ordered ReMoSSe₂.₅Te₀.₅ in #156, 2 + 2 superlattice; PBE+D3(BJ); calculated VBM–CBM gap 0.00 eV
Ga₃P₂As in #115; HSE06@PBE; calculated VBM–CBM gap 2.04 eV
ordered Cd₀.₅Zn₀.₅Te in #156; HSE06@PBE; calculated VBM–CBM gap 1.55 eV
Cd₃STeSe in #25, 2 + 2 superlattice; HSE06@PBE; calculated VBM–CBM gap 1.22 eV
BiNa₂SbS₃Te in #8, 1 + 1 superlattice; MS2; calculated VBM–CBM gap 1.00 eV
ZnFeSb₂ in #164; DFT (PBE); calculated VBM–CBM gap 0.00 eV
NbWSe2S2 in P3m1, 2 + 2 superlattice; GFN1-xTB (tight binding); calculated VBM–CBM gap 0.00 eV
TaZrCN in #160; DFT (PBE); calculated VBM–CBM gap 0.00 eV
ordered InGa₀.₅Al₀.₅O₃ in #146; HSE03; calculated VBM–CBM gap 3.33 eV
InTe, nanosheet, two layers, parallel, Te over Te; HSE06 hybrid DFT; calculated VBM–CBM gap 1.86 eV
MoSSe, nanosheet, two layers, turned 180°, Se over S; r2SCAN meta-GGA; calculated VBM–CBM gap 1.06 eV
ZrSc₂As₂Se₂ in #47; WC; calculated VBM–CBM gap 0.00 eV